SevenNet-0 (machine-learned potential) run on La2AlLuO6 [P3m1] finished: enthalpy of formation = -3.13 eV atom⁻¹
PBE run on lead diselenite [#14] finished: enthalpy of formation = -0.72 eV atom⁻¹
PBEsol run on N7TaV6 [#148] finished: enthalpy of formation = -1.17 eV atom⁻¹
PET-OMAD-S (machine-learned potential) run on Bi2GeSTe3, two-dimensional crystal finished: enthalpy of formation = -0.21 eV atom⁻¹
PET-MAD-S 1.6 (machine-learned potential) run on MoReS2Se2 [#156] (remark: doubtful: it includes the strain energy of another functional's geometry) finished: enthalpy of formation = -0.53 eV atom⁻¹
PBE run on Ge6Ni6Zr [#191] finished: enthalpy of formation = -0.37 eV atom⁻¹
PET-OMAD-S (machine-learned potential) run on HfMo2P6Sr [#28] finished: enthalpy of formation = -0.71 eV atom⁻¹
PBE run on CoGe [Pnma] finished: enthalpy of formation = -0.11 eV atom⁻¹
r2SCAN run on Ta2WZrSi4 [Pmm2] finished: enthalpy of formation = -0.21 eV atom⁻¹
PET-OMat-S+D3(BJ) (machine-learned potential) run on CuGa5S8 [#111] finished: enthalpy of formation = -0.74 eV atom⁻¹
revTPSS run on indium(II) selenide [#194] (remark: doubtful: it includes the strain energy of another functional's geometry) finished: enthalpy of formation = -0.41 eV atom⁻¹ [measured: InSe (phase not stated): formation enthalpy -28 kcal/mol (298 K)]
r2SCAN run on Al8CuMo2Ru [#25] finished: enthalpy of formation = -0.16 eV atom⁻¹
optB88-vdW run on PtFe3 [P2/m] (remark: doubtful: it includes the strain energy of another functional's geometry) finished: enthalpy of formation = -0.06 eV atom⁻¹
PBEsol run on rubidium graphite [#191] finished: enthalpy of formation = -0.07 eV atom⁻¹ [measured: RbC8 (Fddd): formation enthalpy -11.6 kcal/mol, or -0.0559 eV/atom (298 K)]
LDA run on GeNi3Si2 [#11] (remark: doubtful: it includes the strain energy of another functional's geometry) finished: enthalpy of formation = -0.43 eV atom⁻¹
PBE run on CoW3 [#225] (remark: doubtful: it includes the strain energy of another functional's geometry) finished: enthalpy of formation = 0.29 eV atom⁻¹
MACE-MPA-0+D3(BJ) (machine-learned potential) run on AlGa2N5Y2 [#166] finished: enthalpy of formation = -0.96 eV atom⁻¹
PBEsol run on Cu5O4Tl3 [#5] finished: enthalpy of formation = -0.45 eV atom⁻¹
PET-OMat-S (machine-learned potential) run on GeSi3Ti2 [#21] finished: enthalpy of formation = -0.51 eV atom⁻¹
PBEsol run on GeIn2O8Zn3 [#8] finished: enthalpy of formation = -1.61 eV atom⁻¹
PBEsol run on Ta3SbS10 [P4mm] (remark: doubtful: it includes the strain energy of another functional's geometry) finished: enthalpy of formation = -0.27 eV atom⁻¹
LDA run on CoIr3Sb4Ti4 [#215] finished: enthalpy of formation = -0.79 eV atom⁻¹
PET-OMat-S+D3(BJ) (machine-learned potential) run on Na5PH2 [P4/mmm] finished: enthalpy of formation = -0.20 eV atom⁻¹
PBE+D3(BJ) run on BiSbSeTe2 [Cm] finished: enthalpy of formation = -0.22 eV atom⁻¹
r²SCAN+rVV10 run on C3Si3SnZr [#156] (remark: doubtful: it includes the strain energy of another functional's geometry) finished: enthalpy of formation = 0.27 eV atom⁻¹
PBE run on AsIn2Sb [#156] finished: enthalpy of formation = -0.16 eV atom⁻¹
SevenNet-l3i5+D3(BJ) (machine-learned potential) run on GeO8Si3 [#5] finished: enthalpy of formation = -2.51 eV atom⁻¹
LDA run on Na2Se2Zn [#72] finished: enthalpy of formation = -0.94 eV atom⁻¹
PBE run on Al4AsP3 [#160] finished: enthalpy of formation = -0.59 eV atom⁻¹
revPBE run on Hf2O8SiSn [#119] (remark: doubtful: it includes the strain energy of another functional's geometry) finished: enthalpy of formation = -2.57 eV atom⁻¹
r2SCAN run on GeS5Se3Sn3 [#6] (remark: doubtful: it includes the strain energy of another functional's geometry) finished: enthalpy of formation = -0.38 eV atom⁻¹
SevenNet-0 (machine-learned potential) run on BrF6Rb2Te [#225] finished: enthalpy of formation = -2.08 eV atom⁻¹